Simulation summary

rhombohedral vanadium ruthenium zirconium nitride VRu$_5$ZrN$_7$ (R3m, rhombohedral) was studied in r2SCAN, where its theoretical density equals 8.616 g/cm³, its mean nearest-neighbour distance equals 2.038 Å, its lattice parameter along the a axis equals 3.147 Å and its average of the 6 shortest interatomic distances from the Ru site equals 2.194 Å. Within PBEsol+DMFT, tetragonal Co$_4$Rh$_5$Zn intermetallic (P4/mmm, tetragonal) ([100] axis strained uniaxially by +1%) is found to have a largest paramagnetic-state d-shell local moment at long times of 0.884 μ_B, a largest equal-time local magnetic moment of any d shell of 1.704 μ_B and a m*/m$_{band}$ of 2.015.